DFT results

Mg₅SeS₄ (space group R3̄m), temperature: 900, bands: hse06, doping: 19 / Boltzmann transport at a constant relaxation time (r2SCAN's bands fitted to HSE06's, with spin-orbit coupling) / thermopower at n = 10¹⁹ cm⁻³ and T = 900 K within the constant scattering time approximation -393 μV K⁻¹ / electron conductivity effective mass at 900 K and a carrier concentration of 10¹⁹ cm⁻³ 0.36 m0 / Nv*K* for 10¹⁹ electrons/cm³ at T = 900 K 2.8 / (S²σ)_max for electron doping (CRTA, τ = 10 fs, T = 900 K) 34.8 μW/(cm K²) / doping-optimised n-type power factor along the most favourable axis at 900 K for a 10 fs scattering time 37.6 μW/(cm K²) / peak σS² along the most favorable axis relative to σS² along the least favorable axis at equal n-type doping (900 K) 1.3
β-dimagnesium silicide, temperature: 900, bands: hse06, doping: 19 / Boltzmann transport at a constant relaxation time (r2SCAN's bands fitted to HSE06's, with spin-orbit coupling) / thermopower at n = 10¹⁹ cm⁻³ and T = 900 K within the constant scattering time approximation -309 μV K⁻¹ / electron conductivity effective mass at 900 K and a carrier concentration of 10¹⁹ cm⁻³ 0.32 m0 / Nv*K* for 10¹⁹ electrons/cm³ at T = 900 K 4.4 / (S²σ)_max for electron doping (CRTA, τ = 10 fs, T = 900 K) 99.3 μW/(cm K²) / doping-optimised n-type power factor along the most favourable axis at 900 K for a 10 fs scattering time 99.3 μW/(cm K²) / peak σS² along the most favorable axis relative to σS² along the least favorable axis at equal n-type doping (900 K) 1.0